Simulation summary

Q: What does r2SCAN ΔSCF on r2SCAN+rVV10 geometries give for a B atom (bonded to 4 H and B) of intact adsorbed B2H6 on clean (110)-oriented RuAl surface (surface concentration Γ = 1.00 nm⁻²) (remark: its lab check passed, but had no case like this; at best metastable, as a reacted form is lower; a charge-transfer final state, so the main line may lie higher)?
A: The B 1s binding energy (referenced to the Fermi level, calibrated to one measured line) is 189.53 eV.

Q: What does PBEsol ΔSCF on r2SCAN+rVV10 geometries give for a B atom (in BF2; bonded to 2 F, and to C of the surface) of reacted BF3 (split into CH3BF2 (with CH3 from the slab, with no bond to the surface) and F (on Si)) on CH3-terminated Si(111) (one CH3 per surface Si atom) (surface concentration Γ = 0.87 nm⁻²) (remark: its lab check passed, but had no case like this; other products may be lower; less sure, as electrons probably drifted into a level that the hole pulls down)?
A: The B 1s core-level binding energy (CLBE, from the surface's pre-adsorption vacuum level, aligned to one measured peak) is 198.32 eV.

Q: What does r2SCAN ΔSCF on r2SCAN+rVV10 geometries give for a B atom (bonded to 4 H and B, and to Ti of the surface) of intact adsorbed B2H6 on bare C54-TiSi2(001) (coverage 0.64 per nm²) (remark: its lab check passed, but had no case like this; the thin slab distorts; the surface is metastable, as it has a lower form; at best metastable, as a reacted form is lower)?
A: The B 1s binding energy (referenced to the Fermi level, calibrated to one measured line) is 189.90 eV.

Task: estimate the PBEsol ΔSCF on r2SCAN+rVV10 geometries result for a B atom (in BCl2H5HfN3; bonded to 2 N and 2 Cl) of the adsorbed product of the step Hf-N-H* + BCl3 → Hf-N-BCl2* + HCl (earlier: HfCl4 binds at N-H and loses Cl as HCl, then NH3 replaces the grafted group's Cl with NH2, releasing HCl (three times)) on β-Si3N4(0001) slab terminated by 6.0 NH2 and 6.0 NH per square nanometer of surface (surface concentration Γ = 0.67 nm⁻²) (remark: its lab check passed, but had no case like this; the product may have lower forms).
Answer: B 1s core-level binding energy (CLBE, from the surface's pre-adsorption vacuum level, aligned to one measured peak) 195.03 eV

Task: estimate the r2SCAN ΔSCF on r2SCAN+rVV10 geometries result for a B atom (in B2H6; bonded to 3 H, and to O of the surface) of reacted B2H6 (rearranged) on hydroxylated monoclinic ZrO2(-111) surface (4.5 bridging OH/nm²) (surface concentration Γ = 0.75 nm⁻²) (remark: its lab check passed, but had no case like this; other products may be lower).
Answer: B 1s core-level binding energy (CLBE, from the surface's pre-adsorption vacuum level, aligned to one measured peak) 195.17 eV

Task: estimate the HSE06 ΔSCF on r2SCAN+rVV10 geometries result for a B atom (in BCl2; bonded to 2 Cl, and to O of the surface) of reacted BCl3 (split into BCl2 (on O) and Cl (on Si)) on dried a-SiO2 with strained, exposed Si atoms and 1.4 free OH groups per nm² (surface concentration Γ = 0.69 nm⁻²) (remark: its lab check passed, but had no case like this; one small patch, and a learned potential made the glass; the surface is metastable, as it has a lower form; other products may be lower).
Answer: B 1s core-level binding energy (CLBE, from the surface's pre-adsorption vacuum level, aligned to one measured peak) 199.24 eV

Task: estimate the r2SCAN ΔSCF on r2SCAN+rVV10 geometries result for a B atom (bonded to 3 Cl, and to O of the surface) of intact adsorbed BCl3 on clean (100)-oriented MgO surface (surface concentration Γ = 0.71 nm⁻²) (remark: its lab check passed, but had no case like this; a bond of the surface opens).
Answer: B 1s core-level binding energy (CLBE, from the surface's pre-adsorption vacuum level, aligned to one measured peak) 197.39 eV